Simulation summary

amorphous indium gallium oxide with an atomic In:Ga ratio of 2:1, In atom (bonded to 5 O and 1 H; to 6 O without the defect; 2.19 Å from the defect) at an O vacancy holding two H (charge +2; as one H on metal and a hydroxyl; the missing O was bonded to 2 In and 2 Ga; nearest metals Ga at 1.9 Å, In at 2.2 Å, In at 2.3 Å, Ga at 3.3 Å and Ga at 3.5 Å); LAK on r2SCAN geometries (remark: such values missed their lab check, which had only other elements; a learned potential made the glass); indium-115 quadrupolar coupling C_Q 293 MHz